We ran a mean-field microkinetic model on optB88-vdW//rev-vdW-DF2 (worse than guessing on published processes) on thermal ALD, film: Al3Ta, starting surface: Al3Ta(110), Al-terminated, pulse sequence: TaCl5, Al(C2H5)3 (doses: 10 Pa for 2 s then 100 Pa for 10 s, with 5 s purges) (remark: this model missed its lab check; saturation is unsure, as dense layers rebuild the surface; self-limited growth, off the film's composition, with solid TaC favoured) and found that its net per-cycle Al growth at 100 °C is 0.00 atoms/nm² and its net per-cycle Ta growth at 100 °C is 0.21 atoms/nm².